Calculated properties

Hf2NiAl8(100) surface (P4/mmm), Hf2NiAl3 termination above 5 Al and, on the other side, 5 Al termination above Hf2NiAl3 / r2SCAN meta-GGA / average surface energy: 1.57 J/m² / tensile surface stress averaged over both faces and all in-plane directions: 2.6 N/m